Computed values

PBEsol run on Al2Co5Ti3 in #123, (001)-plane biaxial strain: +1.2% finished: density of states within about 0.2 eV of the Fermi level = 0.785 states/eV per atom, spin polarisation near the Fermi level = 19.14 %, largest spin moment on one atom = 0.863 μB, magnetocrystalline anisotropy (positive for an easy axis) = -0.001 meV/atom, magnetocrystalline anisotropy per volume (positive for an easy axis) = -0.018 MJ/m³, orbital moment of the most magnetic element = 0.016 μB
HSE06 run on PdAgZnTl in F-43m finished: density of states within about 0.2 eV of the Fermi level = 0.272 states/eV per atom, mean Fermi velocity = 12.62 10⁵ m/s, shear modulus (Hill average) = 9.51 GPa, Young's modulus (Hill average) = 27.59 GPa, elastic constant C11 = 95.51 GPa, elastic constant C12 = 89.87 GPa